Simulation summary

Q: What does r2SCAN+rVV10 give for CsZP (CsZr₂(PO₄)₃) (R3̄c)?
A: The net moment is 0.00 μB/atom.

Q: What does r2SCAN give for SrPd₂Si₂ (I4/mmm)?
A: The volume is 18.6 Å³/atom.